DFT results

Within DFT (r2SCAN), an Au interstitial defect (Au(i)) in α-Al2O3 (R-3c) (net charge +1 e) (remark: such values missed their lab check) is found to have an initial-state shift in O 1s core-electron binding energy (ΔCEBE) from its perfect-crystal value, for a single atom 3.0 Å from the defect center of 1.27 eV, an initial-state shift in O 1s core-electron binding energy (ΔCEBE) from its perfect-crystal value, for a single atom 3.2 Å from the defect center of -0.68 eV, an initial-state shift in O 1s core-electron binding energy (ΔCEBE) from its perfect-crystal value, for a single atom 3.3 Å from the defect center of 1.30 eV, an initial-state shift in O 1s core-electron binding energy (ΔCEBE) from its perfect-crystal value, for a single atom 3.4 Å from the defect center of -0.12 eV and an initial-state shift in O 1s core-electron binding energy (ΔCEBE) from its perfect-crystal value, for a single atom 4.0 Å from the defect center of 0.27 eV.
Within transition-state theory on r2SCAN+rVV10, the reaction Ru(tmm)(CO)3 → Ru(tmm)(CO)2* + CO* (Ru(tmm)(CO)3 = tricarbonyl(trimethylenemethane)ruthenium) at a full inhibitor layer of butanal (bound by butanal → C4H7O* + ½ H2; 5.6 per nm²) on pristine (100) surface of TiN (1.78 nm² periodic slab, gas held at 10 Pa) (remark: not checked against measurements; a higher saddle may lie on the way; from a constrained structure, not a true saddle; its electronic state is in doubt; the inhibitors move aside, over an unknown barrier; with estimated vibrations) is found to have a kB T² d ln k/dT for the reaction from the adsorbed state at 250 °C of 2.51 eV, a log10 of the first-order pre-exponential factor for reaction of the adsorbed species in s⁻¹ at 250 °C of 11.3, a lg(k/s⁻¹) for the reaction starting from the adsorbed state, 250 °C of -12.8 and a log10 of the site-normalized forward reaction rate in s⁻¹ at 250 °C, treating the reaction as irreversible of -22.4.
Within r2SCAN+rVV10, tetrakis(dimethylamido)hafnium adsorbed on a full inhibitor layer of 2,2,6,6-tetramethyl-3,5-heptanedione (enol) (bound by Hthd + OH* → C11H19O2* + H2O; 1.7 per nm²) on amorphous HfO2 with 6.7 OH per nm² (1.19 nm² cell) (remark: not checked against measurements; one patch of a glass that a learned potential made) is found to have an adsorption energy for molecular (undissociated) adsorption, negative if favorable of -0.65 eV.
adsorbed atomic Si on the Si/Ti-terminated surface of (001)-oriented C49 TiSi2 (unreconstructed surface) was studied in DFT (PBEsol) (remark: not checked against measurements; this ideal face wouldn't be stable in equilibrium), where its effective formation energy with chemical potentials set by the stoichiometric bulk crystal at 300 °C equals -0.41 eV.
the gas-phase dissociation BH2(NMe2)⁺ → BH(NMe2)⁺ + H was studied in ωB97M-V//ωB97X-D3(BJ) (remark: not checked against measurements), where its 0 K dissociation energy equals 1.66 eV.
the gas-phase dissociation Ti(NMe2)(OH)⁺ → Ti(NMe2)⁺ + OH was studied in ωB97M-V//ωB97X-D3(BJ) (remark: not checked against measurements), where its 0 K dissociation energy equals 4.91 eV.
Within r2SCAN+rVV10, Mo(CO)6 on non-crystalline SiO2 with 4.1 F per nm² (molecularly adsorbed at 0.69 per nm²) (remark: one small patch, and a learned potential made the glass; the surface is metastable, as it has a lower form) is found to have a net QTAIM charge of the adsorbate of 0.00 e and an adsorption-induced vacuum level shift of -0.06 eV.
Within harmonic transition-state theory on r2SCAN+rVV10//rev-vdW-DF2, the reaction CH2C* → CHC* + H* on Co/Si-terminated CoSi(100) (remark: the same calculation in rev-vdW-DF2 missed its lab check on barriers; the slab's lower magnetic state isn't used) is found to have a base-10 logarithm of the forward reaction rate constant in s⁻¹ at 200 °C of 5.3, a base-10 logarithm of the forward reaction rate constant in s⁻¹ at 300 °C of 6.6, a base-10 logarithm of the forward reaction rate constant in s⁻¹ at 400 °C of 7.6 and a lg(k_rev/s⁻¹) at 300 °C, site-normalised, unit coverages of 10.5.
An O atom (bonded to 3 Ga; 3.39 Å from the defect) (the higher in coupling of 2 such) at an O vacancy (charge 0; the missing O was bonded to 3 Ga; nearest metals Ga at 1.7 Å, Ga at 1.9 Å, Ga at 3.1 Å, Ga at 3.2 Å and Ga at 3.7 Å) in amorphous Ga2O3 was studied in LAK on r2SCAN geometries (remark: such values missed their lab check; a learned potential made the glass; includes a lasting rearrangement of the glass), where its nuclear quadrupole coupling constant C_Q of ¹⁷O equals 5.74 MHz.
A free-standing 1.15 nm thick (111) film of Al (Fm-3m) (5 atomic layers, with 7.3 Cl atoms/nm² adsorbed in an ordered layer on the top face) was studied in RPBE on rescaled r2SCAN geometries (remark: this method missed its lab check on elements' work functions), where its average work function of the top and bottom surfaces equals 4.25 eV.
RuO4 adsorbed on a full inhibitor layer of C6H6 (bound by C6H6 → C6H6*; 2.5 per nm²) on Ru (0001), bare (1.57 nm² periodic slab model) was studied in rev-vdW-DF2//r2SCAN+rVV10 (remark: not checked against measurements), where its adsorption energy for molecular (undissociated) adsorption, negative if favorable equals -1.54 eV.
the intermediate in the aqueous cleavage of the Si-O bond of SiH(OH)2-OSiH3 (a cluster model of hydrogen silsesquioxane) by F⁻ (3 further explicit waters, etchant at 1 mol/L, associative path; at this point: adduct) was studied in B3LYP-D4/C-PCM, where its length of the Si–O bond to the leaving group equals 1.763 Å, its internuclear separation R(Si–F) of the new bond equals 1.769 Å and its entering group–reaction centre–leaving group bond angle equals 180 deg.